N substituting for S (site 6 of 8) in Mo2VReS8 (Cm) (1 in 16) was studied in TASK, where its D(E) averaged from about 0.4 eV below to about 0.4 eV above EF equals 0.268 states/eV per atom.